compound & space group & theory & result \\
\hline
TlZnGaO$_{4}$ & R3m & r²SCAN & electron effective mass m$_{n}$* (density of states) 0.18 m_e; effective density of states in the conduction band at 300 K 2e+18 cm⁻³; energy difference between the first and second conduction bands 3.30 eV; effective mass (holes) 2.6 m_e; m$_{h}$* (DOS) 6.2 m_e; valence band effective density of states N$_{v}$ at 300 K 3.9e+20 cm⁻³ \\
Cs$_{3}$Tl$_{3}$GeBr$_{8}$ & R$\bar{3}$m & r2SCAN+rVV10 & electron effective mass m$_{n}$* (density of states) 1.3 m_e; effective density of states in the conduction band at 300 K 3.9e+19 cm⁻³; energy difference between the first and second conduction bands 0.48 eV; effective mass (holes) 11 m_e; m$_{h}$* (DOS) 13 m_e; valence band effective density of states N$_{v}$ at 300 K 1.2e+21 cm⁻³ \\
Rb7SmFe6O2(PO4)8 & P-1 & r2SCAN+U & electron effective mass m$_{n}$* (density of states) 14 m_e; effective density of states in the conduction band at 300 K 1.3e+21 cm⁻³; CB1–CB2 separation within the CBM spin channel 0.01 eV; m$_{h}$* (DOS) 11 m_e; valence band effective density of states N$_{v}$ at 300 K 9.5e+20 cm⁻³; energy offset ΔE to the next same-spin valence band 0.10 eV \\
Rb$_{2}$OsBr$_{5}$Cl & I4mm & r2SCAN+rVV10 & electron effective mass m$_{n}$* (density of states) 8.5 m_e; effective density of states in the conduction band at 300 K 6.2e+20 cm⁻³; CB1–CB2 separation within the CBM spin channel 0.00 eV; effective mass (holes) 2.1 m_e; m$_{h}$* (DOS) 3.2 m_e; valence band effective density of states N$_{v}$ at 300 K 1.4e+20 cm⁻³ \\
rutile-like Mn(dca)2 & - & r²SCAN & electron effective mass m$_{n}$* (density of states) 4.6 m_e; effective density of states in the conduction band at 300 K 2.5e+20 cm⁻³; CB1–CB2 separation within the CBM spin channel 0.07 eV; m$_{h}$* (DOS) 25 m_e; valence band effective density of states N$_{v}$ at 300 K 3.2e+21 cm⁻³; energy offset ΔE to the next same-spin valence band 0.42 eV \\
AlK2RbAs2 & Ibam, #72 & r2SCAN+rVV10 & electron effective mass m$_{n}$* (density of states) 0.19 m_e; effective density of states in the conduction band at 300 K 2.1e+18 cm⁻³; energy difference between the first and second conduction bands 1.13 eV; effective mass (holes) 1.0 m_e; m$_{h}$* (DOS) 1.4 m_e; valence band effective density of states N$_{v}$ at 300 K 4.3e+19 cm⁻³ \\
C$_{9}$H$_{6}$BrClS & P2$_{1}$/c & r2SCAN+rVV10 & electron effective mass m$_{n}$* (density of states) 12 m_e; effective density of states in the conduction band at 300 K 1e+21 cm⁻³; energy difference between the first and second conduction bands 0.00 eV; effective mass (holes) 5.0 m_e; m$_{h}$* (DOS) 7.4 m_e; valence band effective density of states N$_{v}$ at 300 K 5e+20 cm⁻³ \\
Ba$_{3}$TeO$_{6}$ (barium orthotellurate) & R$\bar{3}$ & r²SCAN & electron effective mass m$_{n}$* (density of states) 0.63 m_e; effective density of states in the conduction band at 300 K 1.3e+19 cm⁻³; energy difference between the first and second conduction bands 0.72 eV; effective mass (holes) 5.9 m_e; m$_{h}$* (DOS) 11 m_e; valence band effective density of states N$_{v}$ at 300 K 9.7e+20 cm⁻³ \\
C$_{19}$H$_{13}$Cl$_{2}$NO$_{2}$S & P$\bar{1}$ & r2SCAN+rVV10 & electron effective mass m$_{n}$* (density of states) 6.2 m_e; effective density of states in the conduction band at 300 K 3.9e+20 cm⁻³; energy difference between the first and second conduction bands 0.02 eV; m$_{h}$* (DOS) 13 m_e; valence band effective density of states N$_{v}$ at 300 K 1.1e+21 cm⁻³; energy separation ΔE to the next valence band 0.10 eV \\
C19H16O3 & P-1 & r2SCAN+rVV10 & electron effective mass m$_{n}$* (density of states) 6.5 m_e; effective density of states in the conduction band at 300 K 4.2e+20 cm⁻³; energy difference between the first and second conduction bands 0.34 eV; effective mass (holes) 3.3 m_e; m$_{h}$* (DOS) 4.3 m_e; valence band effective density of states N$_{v}$ at 300 K 2.2e+20 cm⁻³ \\
Cs$_{3}$Dy$_{2}$YS$_{6}$ & C2/m & r2SCAN+rVV10 & electron effective mass m$_{n}$* (density of states) 1.2 m_e; effective density of states in the conduction band at 300 K 3.1e+19 cm⁻³; energy difference between the first and second conduction bands 0.58 eV; effective mass (holes) 0.99 m_e; m$_{h}$* (DOS) 1.9 m_e; valence band effective density of states N$_{v}$ at 300 K 6.6e+19 cm⁻³ \\
Na3SrEu2BiSb2 & Amm2 & r2SCAN+rVV10 & electron effective mass m$_{n}$* (density of states) 0.49 m_e; effective density of states in the conduction band at 300 K 8.5e+18 cm⁻³; CB1–CB2 separation within the CBM spin channel 0.42 eV; effective mass (holes) 2.4 m_e; m$_{h}$* (DOS) 3.0 m_e; valence band effective density of states N$_{v}$ at 300 K 1.3e+20 cm⁻³ \\